Simulation summary

Sr$_2$NaIO$_6$ (space group P2$_1$/c) was studied in HSE06 hybrid DFT, where its calculated direct band gap equals 4.84 eV.